First-principles data

| Formula | System | Method | Effective CN of N | Average bond distance of N to its bonded neighbors [angstrom] |
|---|---|---|---|---|
| (In, Gd)-codoped AlN in the rocksalt structure (4.17% and 4.17% of cation sites, respectively) | cell and ions relaxed to zero stress, single Al44In2Gd2N48 SQS cell | r2SCAN+rVV10 | 5.8 | 2.048 |
| layered hexagonal (held flat) AlN with Mg on 12.5% of the cation sites and Hf on 12.5% of the cation sites, with the dopants confined to every second basal plane | Al36Mg6Hf6N48 supercell, zero stress | r2SCAN+rVV10 | 4.6 | 1.992 |